Formula; Symmetry; System; Theory; Result
delafossite ScCuO2; R-3m; shear strain of +1.5% between the [11-20] and [1-100] directions; DFT-PBEsol; "mean nearest-neighbour distance 1.889 Å; minimum first-shell distance around O 1.817 Å; maximum distance from O to its first-shell neighbors 1.817 Å"
Br1 Cl1 N2 Ti2; -; 2D slab, with the lattice vectors of Zr2N2ClBr; DFT-PBE; "mean nearest-neighbour distance 2.188 Å; thickness between the outermost atoms 5.778 Å; mean distance d_avg of the 4 nearest atoms from the Ti site 2.075 Å"
Co3 Ga1 Mn3 Pb1; P4mm; with the lattice vectors of Mn3Co3GaGe; DFT-PBEsol; "mean nearest-neighbour distance 2.407 Å; mean distance d_avg of the 12 nearest atoms from the Pb site 2.612 Å"
Fe2Si3; P-4c2; on the lattice of Ru2Si3; DFT-PBEsol; "mean nearest-neighbour distance 2.318 Å; d_avg (Fe site to first-shell neighbours) 2.599 Å"
O6 Pb2 Ti1 Zr1; P4mm; +1% equibiaxial strain in (001), other strain components zero; DFT (LDA); "mean nearest-neighbour distance 2.065 Å; minimum first-shell distance around Zr 1.974 Å; maximum distance from Zr to its first-shell neighbors 2.051 Å"
ordered NbAs0.125P0.875; C2; shear strain of +3% between the [100] and [010] directions; DFT-PBE; "mean nearest-neighbour distance 2.529 Å; minimum first-shell distance around P 2.508 Å; maximum distance from P to its first-shell neighbors 2.579 Å"
Mo1 Se1 Te1; -; 2D slab, +1.5% in-plane biaxial strain; DFT-PBE; "mean nearest-neighbour distance 2.622 Å; thickness between the outermost atoms 3.442 Å; minimum first-shell distance around Te 2.727 Å; maximum distance from Te to its first-shell neighbors 2.727 Å"
Bi1 Sb3 Se4 Te2; Pm; +2.4% equibiaxial strain in (001), other strain components zero; PBE+D3(BJ); "mean nearest-neighbour distance 2.868 Å; minimum first-shell distance around Bi 2.935 Å; maximum distance from Bi to its first-shell neighbors 3.196 Å"
Hf1 O6 Sr2 Ti1; Amm2; +2% equibiaxial strain in (001), other strain components zero; DFT-PBE; "mean nearest-neighbour distance 2.097 Å; minimum first-shell distance around Sr 2.657 Å; maximum distance from Sr to its first-shell neighbors 3.163 Å"
Ir1 Si2 Tb1; Immm; -3% strain along [100], no Poisson relaxation; DFT-PBE; "mean nearest-neighbour distance 2.519 Å; minimum first-shell distance around Si 2.342 Å; maximum distance from Si to its first-shell neighbors 2.639 Å"
Mo5 W1; C2/m; +3% equibiaxial strain in (100), other strain components zero; DFT-r2SCAN; "mean nearest-neighbour distance 2.742 Å; minimum first-shell distance around W 2.746 Å; maximum distance from W to its first-shell neighbors 2.815 Å"
ordered Sr0.25Ca0.75F2; Pm-3m; +3% strain along [111], no Poisson relaxation; DFT-PBEsol; "mean nearest-neighbour distance 2.385 Å; minimum first-shell distance around F 2.376 Å; maximum distance from F to its first-shell neighbors 2.861 Å"
Au1 Cu1 Sn2; Pnnm; +2% strain along [010], no Poisson relaxation; DFT-r2SCAN; "mean nearest-neighbour distance 2.697 Å; minimum first-shell distance around Cu 2.635 Å; maximum distance from Cu to its first-shell neighbors 2.903 Å"
Ba3 O9 Sn2 Zr1; P4/mmm; with the lattice vectors of Ba3ZrTi2O9; DFT-PBEsol; "mean nearest-neighbour distance 2.182 Å; mean distance d_avg of the 6 nearest atoms from the Sn site 2.019 Å"
Se1 Te1 Ti1; -; 2D slab; DFT-PBE; "mean nearest-neighbour distance 2.630 Å; thickness between the outermost atoms 3.283 Å; unit-cell parameter a 3.645 Å; mean distance d_avg of the 6 nearest atoms from the Ti site 2.674 Å"
Ca1 Ge1 Mo1 O6; P312; with the lattice vectors of SrGeMoO6; DFT-PBE; "mean nearest-neighbour distance 2.005 Å; mean distance d_avg of the 6 nearest atoms from the Ca site 2.538 Å"
Ga2 Ge2 Te5; P-3m1; +3% equibiaxial strain in (0001), other strain components zero; r2SCAN+rVV10; "mean nearest-neighbour distance 2.854 Å; minimum first-shell distance around Te 2.756 Å; maximum distance from Te to its first-shell neighbors 3.129 Å"
Ag2 Cu7 In2 Ni1; Pmm2; with the lattice vectors of Pt2NiAg2Cu7; DFT (LDA); "mean nearest-neighbour distance 2.543 Å; mean distance d_avg of the 12 nearest atoms from the In site 2.610 Å"
Ta2GaC MAX phase; P63/mmc; +1% uniaxial strain along [0001], other dimensions held; DFT-PBE; "mean nearest-neighbour distance 2.352 Å; minimum first-shell distance around C 2.187 Å; maximum distance from C to its first-shell neighbors 2.187 Å"
CuAu-ordered In0.5Ga0.5Sb; -; shear strain of +3.6% between the [110] and [001] directions; DFT-PBEsol; "mean nearest-neighbour distance 2.695 Å; minimum first-shell distance around In 2.790 Å; maximum distance from In to its first-shell neighbors 2.811 Å"
Ag2 Cu3 In1 Sn2; Pm; +2% equibiaxial strain in (100), other strain components zero; DFT-r2SCAN; "mean nearest-neighbour distance 2.671 Å; minimum first-shell distance around Cu 2.528 Å; maximum distance from Cu to its first-shell neighbors 3.010 Å"
Bi2 K1 Li1 O6; R3; with the lattice vectors of KLiNb2O6; DFT-PBEsol; "mean nearest-neighbour distance 2.097 Å; d_avg (Bi site to first-shell neighbours) 2.079 Å"
Cr1 O6 Re1; P4mm; with the lattice vectors of CrMoO6; DFT-PBEsol; "mean nearest-neighbour distance 1.730 Å; mean distance d_avg of the 5 nearest atoms from the Re site 1.825 Å"
C2 Hf1 Nb1; P-6m2; with the lattice vectors of TaNbC2; DFT-PBE; "mean nearest-neighbour distance 2.260 Å; mean distance d_avg of the 6 nearest atoms from the Hf site 2.307 Å"
N4 Nb1 Ta2 Ti1; P3m1; +1% equibiaxial strain in (0001), other strain components zero; DFT-PBEsol; "mean nearest-neighbour distance 2.179 Å; minimum first-shell distance around Ti 2.149 Å; maximum distance from Ti to its first-shell neighbors 2.171 Å"
Pt3 S6 Se2 Ti1; P3m1; +2.4% equibiaxial strain in (0001), other strain components zero; PBE+D3(BJ); "mean nearest-neighbour distance 2.450 Å; minimum first-shell distance around Se 2.490 Å; maximum distance from Se to its first-shell neighbors 2.496 Å"
Cs3RbPt2Cl12; P-4m2; +6.75% shear strain between [001] and [100]; DFT-PBE; "mean nearest-neighbour distance 2.635 Å; minimum first-shell distance around Pt 2.349 Å; maximum distance from Pt to its first-shell neighbors 2.355 Å"
SnSi3Ge4; P-43m; -2.25% biaxial strain in the (111) plane, other dimensions held; DFT-PBEsol; "mean nearest-neighbour distance 2.403 Å; minimum first-shell distance around Ge 2.383 Å; maximum distance from Ge to its first-shell neighbors 2.546 Å"
Li2 N2 Sn1; P-3m1; shear strain of +2.25% between the [0001] and [1-100] directions; DFT-PBEsol; "mean nearest-neighbour distance 2.083 Å; minimum first-shell distance around Sn 2.241 Å; maximum distance from Sn to its first-shell neighbors 2.265 Å"
In1 Te1; -; 2D slab; DFT-PBEsol; "mean nearest-neighbour distance 2.810 Å; thickness between the outermost atoms 3.727 Å; unit-cell parameter a 4.288 Å; cell length b 11.30 Å; mean distance d_avg of the 3 nearest atoms from the Te site 2.862 Å"
B1 AgCl; -; shear strain of +2.25% between the [110] and [001] directions; DFT-PBE; "mean nearest-neighbour distance 2.805 Å; minimum first-shell distance around Cl 2.805 Å; maximum distance from Cl to its first-shell neighbors 2.805 Å"
C1 Ge4 Si5; Imm2; +1.5% equibiaxial strain in (001), other strain components zero; DFT-PBEsol; "mean nearest-neighbour distance 2.219 Å; minimum first-shell distance around Si 1.921 Å; maximum distance from Si to its first-shell neighbors 2.401 Å"